First-principles data

GGA-PBEsol run on 2H-NbLiS2, (10-10) surface, film 8.7 angstroms in thickness finished: surface energy per unit area = 1.59 J m⁻²
GGA-PBE run on scheelite-type ReAgO4, (001) surface, film 5.8 angstroms in thickness finished: surface energy per unit area = 0.13 J m⁻²
GGA-PBE run on orthorhombic ZnGeN2 in Pna21, (100) surface, 8.3 Å film finished: surface energy per unit area = 1.50 J m⁻²
GGA-PBE run on orthorhombic ZnMgO2 in Pmmn, (100) surface, film 6.1 angstroms in thickness (remark: doubtful: the cells may differ in a second way, such as a distortion that only some of them made, so their differences needn't come from the stated change) finished: surface energy per unit area = 0.97 J m⁻²